First-principles data

When CsH6I3 (P-1) is calculated with r²SCAN+rVV10, the ΔE_f is -0.3 eV per atom.
We ran r²SCAN+rVV10 on La6IrPt2Br3 (C2/m) and found that its mean atomic volume is 30 Å³ per atom.
When CeCu2P2 (P-3m1) is calculated with r²SCAN shifted to the HSE06 gap, the computed blueshift of the absorption onset from the bandgap is 0.24 eV, the E_onset (direct absorption, α = 10/μm) is 1.26 eV, the coefficient of direct absorption for 589 nm light is 100 per μm and the η_max of an ideal 0.5 μm thick solar cell (direct transitions only) is 24.3 %.
We ran r2SCAN on Ca10V6O25 (P-3) and found that its E above hull is 24 meV per atom, its cohesive energy per atom is 5.99 eV per atom and its density is 3.26 g/cc.
When Rh4In3Al (P4/mmm) is calculated with r2SCAN, the average partial charge on rhodium by Bader partitioning is -1.01 e, the average partial charge on indium by Bader partitioning is 0.68 e and the average partial charge on aluminum by Bader partitioning is 2.00 e.
When La2Pd3GaSn4 (P-4m2) is calculated with r2SCAN, the gallium 4s occupation number per atom is 1.1, the E_F-referenced center of mass of the occupied Ga 4s partial DOS is -6.87 eV, the gallium 4p occupation number per atom is 2.1, the E_F-referenced center of mass of the occupied Ga 4p partial DOS is -3.82 eV, the tin 5s occupation number per atom is 1.3 and the E_F-referenced center of mass of the occupied Sn 5s partial DOS is -7.82 eV.
When PbTi2O5 (Pmmn) is calculated with r2SCAN, the effective mass of electrons along the crystallographic a axis is 1.0 m₀ and the electron effective mass along b is 1.2 m₀.
When Ca2SnGeSe4 (P2/m) is calculated with r²SCAN+rVV10, the bandgap pressure coefficient α_P is -19.3 meV/GPa, the computed band gap volume deformation potential is 1.08 eV, the computed dE_g^dir/d ln V is 1.08 eV and the K is 56.1 GPa.